inward transport of atomic fluorine at the NiSi₂ (111) facet terminated by silicon, adsorbed fluorine at 5.9 atoms per nm² (3 per cell), only the most loosely bound atom below the surface, moving from its most favorable site at most 2.58 Å deep to the most favorable one between 2.58 and 5.16 Å deep / r²SCAN+rVV10 + harmonic transition-state theory on rescaled rev-vdW-DF2 geometries and vibrations (remark: not checked against measurements; a whole plane shifted sideways, so it may depend on the slab's size) / log10 of the rate constant in s⁻¹ (200 °C): 0.2 / log10 of the rate constant in s⁻¹ (300 °C): 2.4 / log10 of the rate constant in s⁻¹ (400 °C): 3.9
amorphous SiO₂ surface with 1.4 free OH/nm², etch step (*O)2SiF2 + HF(g) → (*O)SiF3 + *OH (HF breaking the Si-O back bond, with a neighbouring group of the surface as the proton's relay; once the site has reacted with 1 HF), Si site with initial bond lengths Si-F 1.58, 1.58 Å and Si-O 1.59, 1.60 Å, breaking the 1.60 Å bond, 1.45 nm² cell / HSE06-D3(BJ)//r²SCAN+rVV10 with a ωB97M-V cluster correction (remark: not checked against measurements; one patch of a glass that a learned potential made; one site of one small amorphous model; the surface is metastable, as it has a lower form) / adsorption energy before reaction (negative if bound): -0.43 eV
an extra Ti atom in amorphous Al3O3N, mean over cells' lowest sites / HSE06 on r²SCAN geometries (remark: not checked against measurements; a learned potential made the glass) / transition level above valence band (+4/+3): 2.14 eV / transition level above valence band (+3/+2): 2.60 eV / transition level above valence band (+2/+1): 3.39 eV / transition level above valence band (+1/0): 3.73 eV
one adsorbed Al atom on a (111)-oriented Cu substrate compressed by 1.5% along both in-plane directions / PBEsol (remark: the same calculation in r2SCAN+rVV10 missed its lab check on metal adatoms) / adsorption energy from the free atom (negative if bound): -3.333 eV
AlRu (Pm3̄m, cubic), randomly distributed Ge_Al substitutional defects, c = 6.1/100 per lattice site, or 12% relative to Al sites only, static ions, directional average / r²SCAN + Kubo-Greenwood on PBEsol geometries / residual resistivity: 2.5 μΩ cm / residual resistivity per defect concentration: 0.41 μΩ cm per % of sites
bare AlN(101̄0), band of the rock of CH3 bonded to N (the higher in wavenumber of 2 such; 4 modes per cell) at the reacting site after the step Hf(NMe2)4 → Hf(NMe2)3* + NMe2*, 0.9 nm² surface cell / r²SCAN+rVV10 (remark: the product may have lower forms) / share of the named motion in the band: 72 %
isolated Cr adatom on the bare NiAl(110) surface / transition-state theory on r²SCAN+rVV10 (remark: this method missed its lab check on barriers) / rate per path of hopping in the easiest direction (25 °C): 7.3e+07 s⁻¹ / rate per path of hopping in the easiest direction (100 °C): 6.3e+08 s⁻¹ / rate per path of hopping in the easiest direction (250 °C): 7.4e+09 s⁻¹ / rate per path of hopping in the easiest direction (400 °C): 2.9e+10 s⁻¹
atomic H adsorbed on Mo(110) precovered with 3.6 PF3 per nm², 1.12 nm² cell / rev-vdW-DF2 / shortest bond from adsorbate H to surface Mo: 1.94 Å
rutile TiO2 (P42/mnm), Mg on Ti's site next to a vacancy of O, charge +1, spin 1/2, about C1 symmetry, nucleus: O with 3 Ti at 1.93 to 2.14 Å, 2.58 Å from the atom with the most spin / r²SCAN on HSE06 geometries (remark: this charge is never the stable one) / quadrupole coupling eQVzz/h of ¹⁷O: -1.64 MHz / net spin on the atom (in its Voronoi cell): 0.072 electrons
Ru(0001) with a quarter monolayer of atomic oxygen adsorbed at hcp hollows in a (2×2) arrangement, Ge atom (bonded to 4 Cl) of intact adsorbed GeCl4, surface concentration Γ = 0.99 nm⁻² / r²SCAN+rVV10 (remark: at best metastable, as a reacted form is lower) / shortest bond length Ge-Cl: 2.12 Å / longest bond length Ge-Cl: 2.20 Å / height above the adsorbate-free surface's top heavy atom: 2.7 Å
m-HfO₂, Os substituting for Hf, charge +2, spin 1, about C1 symmetry, nucleus: Hf with 7 O at 2.02 to 2.23 Å, 3.44 Å from the atom with the most spin / DD-PBE0 on HSE06 geometries (remark: hardly checked against measurements for such a metal; the isotropic part lacks core polarization) / isotropic ¹⁷⁷Hf hyperfine coupling a: 8.43 MHz / axial ¹⁷⁷Hf hyperfine coupling b (A∥ = a + 2b): 0.88 MHz
product complex of the gas-phase ligand exchange Ir(acac)3 + BH3 → IrH(acac)2 + BH2OC(CH3)(CHC(CH3)(O)), singlet; acac: acetylacetonate / PBE0-D3(BJ)//ωB97X-D3(BJ) (remark: not checked against measurements) / enthalpy at 298 K relative to the separated reactants: -152.8 kJ/mol